PBE+D4 predicts that Cd2Hg2SeSTe2 (space group Pmm2, No. 25) (-2.25% (010) biaxial strain) has a total energy per atom referenced to zero strain of 6.654 meV per atom and an average in-plane stress (tensile positive) of -1.492 GPa.

HSE06@PBE gives BCT-zinc(II) oxide (under an applied pressure of 4.5 GPa) a theoretical min. direct gap of 2.672 eV. Experiment gives ZnO (P63mc) at ambient pressure a band gap of 3.2 eV (bulk).

MACE-MPA-0 (machine-learned potential) predicts that WMo2N3 (tungsten molybdenum nitride) (space group P-3m1, No. 164) (uniaxial strain ∥ [1-100]: -1%) has a total energy per atom referenced to zero strain of 1.720 meV per atom and a uniaxial stress (tension positive) of -5.598 GPa.

MACE-MPA-0 (machine-learned potential) predicts that orthorhombic zinc germanium nitride (+2% equibiaxial strain in (001), other strain components zero) has a total energy per atom referenced to zero strain of 12.15 meV per atom and an average in-plane stress (tensile positive) of 7.801 GPa.

SevenNet-l3i5 (machine-learned potential) gives PrBi2O4I (space group P4/mmm) (+1% uniaxial strain along [100], other dimensions held) a total energy per atom referenced to zero strain of 0.875 meV per atom and a uniaxial stress (tension positive) of 1.403 GPa.

rigid-ion Morse (force field) predicts that Sn3SiO8 (space group Pmmm) (-1% biaxial strain in the (010) plane) has a total energy per atom referenced to zero strain of 3.433 meV per atom and an average in-plane stress (tensile positive) of -5.058 GPa.

PBE predicts that HfZr2TiSi4 (hafnium zirconium titanium silicide) (space group Pm, No. 6) (-2% (001) biaxial strain) has a volume of 16.4 A^3/atom.

PBE gives Fe4Co3Pt (space group P4/mmm) a magnetic moment of 2.10 μB/atom.